Calculated properties

1. FePdAs₆ (C2/m), 57Fe Mössbauer spectrum: r2SCAN chemical isomer shift of Fe relative to metallic α-iron 0.19 mm/s, quadrupole splitting ΔE_Q of Fe -0.28 mm/s, EFG tensor eigenvalue V_zz for Fe -1.54 ×10²¹ V/m², η of the EFG at Fe 0.84
2. HfTiFe2 (Fm-3m), 57Fe Mössbauer spectrum: r2SCAN chemical isomer shift of Fe relative to metallic α-iron -0.20 mm/s, quadrupole splitting ΔE_Q of Fe 0.00 mm/s
3. Fe₂TiSi (P4/mmm), 57Fe Mössbauer spectrum: r2SCAN chemical isomer shift of Fe relative to metallic α-iron 0.05 mm/s, quadrupole splitting ΔE_Q of Fe -0.39 mm/s, EFG tensor eigenvalue V_zz for Fe -2.05 ×10²¹ V/m², η of the EFG at Fe 0.95
4. CeFeRhSi₂ (I-4m2), 57Fe Mössbauer spectrum: r2SCAN chemical isomer shift of Fe relative to metallic α-iron 0.23 mm/s